Computed values

| formula | case | method | remark | transition level above valence band of monolayer MoS2 (+6/+5) [eV] | transition level above valence band of monolayer MoS2 (+5/+4) [eV] | transition level above valence band of monolayer MoS2 (+4/0) [eV] |
|---|---|---|---|---|---|---|
| S_O substitutional defect near the interface of amorphous HfO2 on 1L MoS2 | at a depth of 1.2 Å in amorphous HfO2 from interface 1, 3-fold coordinated by Hf | HISS | one site in one model; includes a wider rearrangement of the stack; not converged with the cell's size; the same calculation in HSE06 missed its lab check | 0.10 | 0.36 | 1.30 |